{"formula": "Pt6Y2Si", "sg": "#166", "xc": "r²SCAN", "density of states at the Fermi energy including spin-orbit interaction [per eV per atom]": 0.35, "cohesion energy calculated with SO coupling [eV atom⁻¹]": 5.99}